Calculated properties

Q: What does HSEsol give for HfNi₂Si₂ in I4/mmm (P = 10 GPa)?
A: The density of states within about 0.2 eV of the Fermi energy is 0.329 states/eV per atom.

Task: estimate the DFT (r2SCAN) result for NaLuRuH6 in F-43m (+6.75% shear strain between [110] and [001]).
Answer: strain energy 6.673 meV atom⁻¹ and σ_shear 3.482 GPa